DFT results

formula	space group	system	theory	result	experiment
orthorhombic TaNbCN	#25	tungsten substitutional on niobium, on 1 of 8 sublattice sites	GGA-PBE	lattice constant a 2.873 Å; lattice constant b 3.003 Å; unit-cell parameter c 5.178 Å; avg. dopant–NN distance (6 neighbors) 2.216 Å; lattice volume change on a per-atom basis -0.529 %	-
trigonal HfTiSe2Te2	#156	-	r2SCAN+D3(BJ)	lattice constant a 3.758 Å; unit-cell parameter c 12.87 Å	-
full-Heusler Co2MnGa	-	-	GGA-PBEsol	lattice constant a 5.633 Å	a = 5.77 Å (L21, 298 K)
tetragonal TiGeO4	#113	-	r²SCAN	lattice constant a 4.496 Å; unit-cell parameter c 5.885 Å	-
TaNS	P4/nmm	-	GGA-PBEsol	lattice constant a 3.533 Å; unit-cell parameter c 6.042 Å; density 9.998 g/cm³; mean NN distance 2.263 Å; average distance between S and its 13 nearest neighbours 2.831 Å	-
rock salt lead(II) selenide	-	arsenic substitutional on selenium, on 1 of 16 sublattice sites	GGA-PBE	lattice constant a 6.203 Å; avg. dopant–NN distance (6 neighbors) 3.038 Å; lattice volume change on a per-atom basis -0.741 %	-
ZrPtS2Se2	P3m1	-	r2SCAN+D3(BJ)	lattice constant a 3.668 Å; unit-cell parameter c 11.30 Å	-
hexagonal AlVC2	#186	nitrogen substitutional on carbon (next to 1 Al and 3 V), dopant: N, 6.25%	GGA-PBEsol	lattice constant a 3.297 Å; unit-cell parameter c 9.761 Å; avg. dopant–NN distance (4 neighbors) 1.956 Å; lattice volume change on a per-atom basis -0.751 %	-